Computed values

CdSSe2Si in #20
functional: HSE06 hybrid DFT
computed energy gap: 3.19 eV